{"compound": "(001) Au3Sc4BaSb surface", "space_group": "P4/nmm", "method": "DFT (r2SCAN)", "E_surf [J/m²]": 0.25}
{"compound": "BaPtHg", "space_group": "P4/nmm", "system": "(100) surface", "method": "DFT (r2SCAN)", "E_surf [J/m²]": 0.54}
{"compound": "(221) B2 IrLu surface", "method": "DFT (r2SCAN)", "E_surf [J/m²]": 2.01}
{"compound": "(100) perovskite-type Rh3YB surface", "method": "r²SCAN+rVV10", "E_surf [J/m²]": 2.49}
{"compound": "(110) BiIrLu surface", "space_group": "F-43m", "method": "r²SCAN+rVV10", "E_surf [J/m²]": 1.36}
{"compound": "(10-10) Ga2In2ZnO7 surface", "space_group": "P63mc", "method": "DFT (r2SCAN)", "E_surf [J/m²]": 1.20}
{"compound": "(01-1) NbTaO2N2 surface", "space_group": "P-1", "method": "r²SCAN+rVV10", "E_surf [J/m²]": 2.00}
{"compound": "(11-21) Cs2Mg2S3O12 surface", "space_group": "P63", "method": "DFT (r2SCAN)", "remark": "perhaps lowered by a distortion", "E_surf [J/m²]": 0.56}
{"compound": "TaRuH", "space_group": "Pmma", "system": "(001) surface", "method": "r²SCAN+rVV10", "E_surf [J/m²]": 1.67}
{"compound": "BaTiO3", "space_group": "Amm2", "system": "(100) surface", "method": "r²SCAN+rVV10", "E_surf [J/m²]": 1.34}
{"compound": "LaAu", "space_group": "Cmcm", "system": "(010) surface", "method": "DFT (r2SCAN)", "E_surf [J/m²]": 0.78}
{"compound": "(11-22) CuBaP surface", "space_group": "P63/mmc", "method": "DFT (r2SCAN)", "E_surf [J/m²]": 0.74}
{"compound": "(110) OsHf3 surface", "space_group": "Pm-3m", "system": "alternative termination", "method": "DFT-PBE", "remark": "perhaps lowered by a distortion", "E_surf [J/m²]": 1.68}
{"compound": "Li2CuSn", "space_group": "F-43m", "system": "(111) surface", "method": "DFT (r2SCAN)", "E_surf [J/m²]": 0.66}
{"compound": "(10-12) CuSrSb surface", "space_group": "P63/mmc", "method": "r²SCAN+rVV10", "E_surf [J/m²]": 0.89}
{"compound": "(001) Pb2Rh2Ba surface", "space_group": "I4/mmm", "system": "alternative termination", "method": "DFT-PBE", "E_surf [J/m²]": 0.56}
{"compound": "LiPdIn2", "space_group": "Fm-3m", "system": "(331) surface", "method": "r²SCAN+rVV10", "E_surf [J/m²]": 0.99}
{"compound": "cadmium chloride (CdCl2)", "space_group": "R-3m", "system": "(0001) surface", "method": "r²SCAN+rVV10", "E_surf [J/m²]": 0.10}
{"compound": "(111) InZrPt2 surface", "space_group": "Fm-3m", "method": "DFT (r2SCAN)", "E_surf [J/m²]": 1.30}
{"compound": "(10-12) PbZr2C MAX phase surface", "method": "r²SCAN+rVV10", "E_surf [J/m²]": 1.91}
{"compound": "(001) AgPt5P surface", "space_group": "P4/mmm", "system": "alternative termination", "method": "r²SCAN+rVV10", "E_surf [J/m²]": 1.85}
{"compound": "(111) Ga2RuLi surface", "space_group": "Fm-3m", "method": "r²SCAN+rVV10", "E_surf [J/m²]": 1.14}
{"compound": "(110) Sn2Hf4NaSi surface", "space_group": "I4/mcm", "system": "alternative termination", "method": "DFT (r2SCAN)", "E_surf [J/m²]": 1.19}
{"compound": "(01-12) ThMg2N2 surface", "space_group": "P-3m1", "method": "DFT (r2SCAN)", "E_surf [J/m²]": 0.73}
{"compound": "KAuTe", "space_group": "P63/mmc", "system": "(11-20) surface", "method": "r²SCAN+rVV10", "E_surf [J/m²]": 0.40}
{"compound": "Ba3InN", "space_group": "Pm-3m", "system": "(111) surface", "method": "DFT-PBE", "E_surf [J/m²]": 0.19}
{"compound": "(001) In4Y3Ba surface", "space_group": "P4/mmm", "system": "alternative termination", "method": "DFT-PBE", "E_surf [J/m²]": 0.69}
{"compound": "(100) Pt2Pd2SeS3 surface", "space_group": "P-4m2", "method": "r²SCAN+rVV10", "E_surf [J/m²]": 1.05}
{"compound": "(001) RhLaAs surface", "space_group": "P4/nmm", "method": "r²SCAN+rVV10", "E_surf [J/m²]": 0.63}
{"compound": "(0001) Be2RaO3 surface", "space_group": "R3", "method": "r²SCAN+rVV10", "E_surf [J/m²]": 0.29}
{"compound": "(0001) Hf5TlN4 surface", "space_group": "R-3m", "method": "DFT (r2SCAN)", "E_surf [J/m²]": 1.54}
{"compound": "(0001) BeSrSi surface", "space_group": "P63/mmc", "method": "DFT (r2SCAN)", "E_surf [J/m²]": 1.18}